Simulation summary

Within PBE0-D3(BJ), the gas-phase reaction As(NCO)3 → As(NCO)2 + NCO is found to have an As-N bond length to the leaving ligand in the reactant of 1.840 Å, a Wiberg-Mayer bond order to the leaving group (total) of 0.81, a relaxed force constant of the cleaved bond, before cleavage of 274 N/m, a total Bader charge of the departing ligand in the reactant complex of -0.58 e and an electronic bond dissociation energy without fragment relaxation of 334 kJ mol⁻¹.
Within PBE0-D3(BJ), the gas-phase reaction AsCl2(NCO) → AsCl2 + NCO is found to have an As-N bond length to the leaving ligand in the reactant of 1.831 Å, a Wiberg-Mayer bond order to the leaving group (total) of 0.85, a relaxed force constant of the cleaved bond, before cleavage of 282 N/m, a total Bader charge of the departing ligand in the reactant complex of -0.55 e and an electronic bond dissociation energy without fragment relaxation of 324 kJ mol⁻¹.
the gas-phase reaction As(NMe2) → As + NMe2 was studied in PBE0-D3(BJ) (remark: a ground state's spin is unsure), where its As-N bond length to the leaving ligand in the reactant equals 1.786 Å, its Wiberg-Mayer bond order to the leaving group (total) equals 1.34, its relaxed force constant of the cleaved bond, before cleavage equals 413 N/m, its total Bader charge of the departing ligand in the reactant complex equals -0.38 e and its electronic bond dissociation energy without fragment relaxation equals 218 kJ mol⁻¹.
Within PBE0-D3(BJ), the gas-phase reaction AsH2(NHMe) → AsH2 + NHMe is found to have an As-N bond length to the leaving ligand in the reactant of 1.844 Å, a Wiberg-Mayer bond order to the leaving group (total) of 0.95, a relaxed force constant of the cleaved bond, before cleavage of 294 N/m, a total Bader charge of the departing ligand in the reactant complex of -0.46 e and an electronic bond dissociation energy without fragment relaxation of 262 kJ mol⁻¹.
the gas-phase reaction AsMe2(NHtBu) → AsMe2 + NHtBu was studied in PBE0-D3(BJ), where its As-N bond length to the leaving ligand in the reactant equals 1.857 Å, its Wiberg-Mayer bond order to the leaving group (total) equals 0.92, its relaxed force constant of the cleaved bond, before cleavage equals 274 N/m, its total Bader charge of the departing ligand in the reactant complex equals -0.49 e and its electronic bond dissociation energy without fragment relaxation equals 275 kJ mol⁻¹.